At the PBE level, Si8Ti3W4Zr (space group Pm, monoclinic) shows a magnetic moment per atom of 0.01 μB/atom.
According to LDA, ordered Ge0.75Si0.25O2 (space group P2, monoclinic) (ε_[100] = +4.5%, uniaxial) has a computed band gap of 1.61 eV.
According to GW (G0W0 from PBE), wurtzite MgSe (space group P63mc) has a computed band gap of 4.06 eV. When MgSe (zinc blende, F-43m) is measured, the band gap is 4.05 eV (300 K).
According to PBEsol, BaHfO6Ti2 (space group P4/mmm, tetragonal) (under 16 GPa pressure) has an atomic volume of 10.8 Å³ per atom.